DFT results

When the reaction Si-O + NH3 → Si-NH2 + H-O of one molecule with one Si-O bond in SiOCN (amorphous, 11 at% H, model formula Si40O40N18C10H14) (at one 1.63 Å bond picked as typical, with the attacked Si bonded to 1 O, 2 N and 1 C, and the leaving O to 2 Si at an angle of 114° to the bond) is calculated with r2SCAN+rVV10 (remark: barely checked against measurements; the glass is a bond-switching model; probably about 0.2 eV too low, to judge by coupled cluster on molecules), the transition-state energy relative to the gas-phase molecule and pristine glass is 2.13 eV and the activation energy relative to the molecule's lowest-energy state next to the bond is 2.88 eV. When the reaction O-[C3H9Si]* + Ru(EtCp)2 → O-Ru(EtCp)* + [C3H9Si]EtCp (Ru(EtCp)2 = bis(ethylcyclopentadienyl)ruthenium) at a full inhibitor layer of (dimethylamino)trimethylsilane (bound by SiMe3(NMe2) + H* → SiC3H9* + C2H7N; 3.0 per nm²) on hydroxylated m-ZrO2(-111) surface (4.5 bridging OH/nm²) (1.33 nm² cell) is calculated with rev-vdW-DF2//r2SCAN+rVV10 (remark: not checked against measurements; from a constrained structure, not a true saddle), the TS energy relative to separated reactants is 5.74 eV and the reaction barrier from the adsorbed state is 6.26 eV.